Simulation summary

InNaCs2Cl6 in P4/mmm, tetragonal, at a pressure of 8 GPa by PBEsol -> mean atomic volume 23.6 A^3/atom